formula; space group; functional; magnetization M [μB/atom]
Tl2GeI4; Pbca; r²SCAN+rVV10; 0.00
monoclinic KTlO (potassium thallium oxide); Cm; r2SCAN; 0.00
monoclinic RaBeCl4 (radium beryllium chloride); C2/m; r²SCAN+rVV10; 0.00
Y2BeGe2; P4/mbm; r2SCAN; 0.00